DFT results

HSE06 (partly with r2SCAN force constants) + T-matrix and Boltzmann transport run on 4H-carborundum, point defect Cu_{C}, 4H phase, k-type C position, uncharged defect, 3 unpaired e⁻, mean over all directions (remark: the same calculation in r2SCAN missed its lab check; leaves out scattering by the defect's spin or reorientation; rough, as it's largely extrapolated to long waves; from a small supercell, whose images affect the defect strongly) finished: lattice part of the thermal conductivity at 300 K with 1 × 10²¹ defects per cm³ = 65.1 W/(m·K)